Compound; Case; Functional; Remark; Result
F-43m InAs host with gallium incorporated at 1.56% of the indium lattice positions (2.8×10²⁰ cm⁻³); periodic doping, neutral charge state, lattice vectors held at pristine r2SCAN+rVV10 values, SOC off; TASK on r2SCAN geometries; not checked against measurements; dopant scattering strength for electrons 1.25 eV from the band edge at scattering vector 0.45 Å⁻¹, as rms matrix element times cell volume 68 eV Å³
GaN (P63mc) with Cl on 2.78% of the N sites (1.2×10²¹ cm⁻³); periodic array of neutral dopants, at the undoped r2SCAN lattice, no spin-orbit coupling; LAK on r2SCAN geometries; not checked against measurements; dopant scattering strength for electrons 1.21 eV from the band edge at scattering vector 0.61 Å⁻¹, as rms matrix element times cell volume 91 eV Å³
α-Ga2O3 (R-3c) with In on 6.25% of the Ga sites (2.6×10²¹ cm⁻³); periodic array of neutral dopants, at the undoped r2SCAN lattice, no spin-orbit coupling; TASK on r2SCAN geometries; not checked against measurements; dopant scattering strength for electrons 1.91 eV from the band edge at scattering vector 0.86 Å⁻¹, as rms matrix element times cell volume 22 eV Å³
3C-SiC (space group F-43m) with 1.56% of the C atoms replaced by Se (7.6×10²⁰ cm⁻³); neutral dopants in a periodic supercell, undoped r2SCAN lattice parameters, without SOC; LAK on r2SCAN geometries; not checked against measurements; dopant scattering strength for electrons 0.00 eV from the band edge at scattering vector 1.44 Å⁻¹, as rms matrix element times cell volume 220 eV Å³
anatase TiO2 (I41/amd) containing 4.6×10²⁰ cm⁻³ substitutional Ta on Ti sites (1.56% site fraction); neutral dopants in a periodic supercell, undoped r2SCAN lattice parameters, without SOC; r2SCAN; not checked against measurements; dopant scattering strength for electrons 0.12 eV from the band edge at scattering vector 0.66 Å⁻¹, as rms matrix element times cell volume 5 eV Å³
anatase TiO2 (I41/amd) with F on 1.56% of the O sites (9.1×10²⁰ cm⁻³); periodic array of neutral dopants, at the undoped r2SCAN lattice, no spin-orbit coupling; LAK on r2SCAN geometries; not checked against measurements; dopant scattering strength for electrons 0.12 eV from the band edge at scattering vector 0.66 Å⁻¹, as rms matrix element times cell volume 5 eV Å³
Al-substituted ZnTe (F-43m, Zn-site dopant fraction 6.25%, dopant concentration 1.1×10²¹ cm⁻³); periodic doping, neutral charge state, lattice vectors held at pristine r2SCAN+rVV10 values, SOC off; HSE06 on r2SCAN geometries; not checked against measurements; dopant scattering strength for electrons 0.39 eV from the band edge at scattering vector 1.03 Å⁻¹, as rms matrix element times cell volume 49 eV Å³
heavily yttrium-doped GaN (P63mc, 2.78% of the gallium replaced, 1.2×10²¹ dopant atoms/cm³); neutral dopants in a periodic supercell, undoped r2SCAN lattice parameters, without SOC; TASK on r2SCAN geometries; not checked against measurements; dopant scattering strength for electrons 1.21 eV from the band edge at scattering vector 0.61 Å⁻¹, as rms matrix element times cell volume 30 eV Å³
diamond (Fd-3m) with Bi on 0.781% of the C sites (1.4×10²¹ cm⁻³); periodic array of neutral dopants, at the undoped r2SCAN lattice, no spin-orbit coupling; LAK on r2SCAN geometries; "not checked against measurements; its carriers are neither clearly free nor bound"; dopant scattering strength for electrons 0.00 eV from the band edge at scattering vector 0.88 Å⁻¹, as rms matrix element times cell volume 13 eV Å³
InGaZnO4:La (R3m) at a doping concentration of 7.7×10²⁰ cm⁻³ (6.25% of In replaced); periodically doped crystal, Ga and Zn segregated by layer, neutral dopants, cell held at the pristine r2SCAN size and shape, no spin-orbit interaction; r2SCAN; not checked against measurements; dopant scattering strength for electrons 1.09 eV from the band edge at scattering vector 0.60 Å⁻¹, as rms matrix element times cell volume 30 eV Å³
GaN (P63mc) with As on 6.25% of the N sites (2.7×10²¹ cm⁻³); periodic array of neutral dopants, at the undoped r2SCAN lattice, no spin-orbit coupling; r2SCAN; not checked against measurements; dopant scattering strength for electrons 1.21 eV from the band edge at scattering vector 0.61 Å⁻¹, as rms matrix element times cell volume 52 eV Å³
F-43m InAs host with antimony incorporated at 3.12% of the arsenic lattice positions (5.6×10²⁰ cm⁻³); periodic doping, neutral charge state, lattice vectors held at pristine r2SCAN+rVV10 values, SOC off; TASK on r2SCAN geometries; not checked against measurements; dopant scattering strength for electrons 1.27 eV from the band edge at scattering vector 0.90 Å⁻¹, as rms matrix element times cell volume 66 eV Å³
F-43m InSb host with bismuth incorporated at 3.12% of the antimony lattice positions (4.5×10²⁰ cm⁻³); periodic doping, neutral charge state, lattice vectors held at pristine r2SCAN+rVV10 values, SOC off; HSE06 on r2SCAN geometries; not checked against measurements; dopant scattering strength for electrons 0.74 eV from the band edge at scattering vector 0.83 Å⁻¹, as rms matrix element times cell volume 20 eV Å³
Zn2SnO4 (P4122) with Ce replacing 12.5% of the Sn atoms, i.e. 1.5×10²¹ Ce atoms per cm³; neutral dopants in a periodic supercell, undoped r2SCAN lattice parameters, without SOC; TASK on r2SCAN geometries; not checked against measurements; dopant scattering strength for electrons 1.69 eV from the band edge at scattering vector 0.81 Å⁻¹, as rms matrix element times cell volume 48 eV Å³
F-43m GaAs host with antimony incorporated at 3.12% of the arsenic lattice positions (6.9×10²⁰ cm⁻³); neutral dopants in a periodic supercell, undoped r2SCAN lattice parameters, without SOC; r2SCAN; not checked against measurements; dopant scattering strength for electrons 0.42 eV from the band edge at scattering vector 0.96 Å⁻¹, as rms matrix element times cell volume 47 eV Å³
F-doped MgZnO2 (Pmc2₁), 6.25% F_O, 2.6×10²¹ cm⁻³; ordered alloy, periodic array of neutral dopants, site beside 2 Mg and 2 Zn, at the undoped r2SCAN lattice, site symmetry m, no spin-orbit coupling; TASK on r2SCAN geometries; "not checked against measurements; another form is close in energy, and other methods may prefer it"; dopant scattering strength for electrons 1.88 eV from the band edge at scattering vector 0.96 Å⁻¹, as rms matrix element times cell volume 24 eV Å³